Simulation summary

bare β-Ga2O3(010), reaction Ga* + 3 HCl(g) + 2 NMe3(g) → Ga vacancy holding 3 H + GaCl3(NMe3)2(g) at a top Ga atom (originally bonded to 3 O), 1.37 nm² cell / RPBE//r²SCAN+rVV10 (remark: not checked against measurements; the surface is metastable, as it has a lower form) / overall reaction energy per removed atom -4.94 eV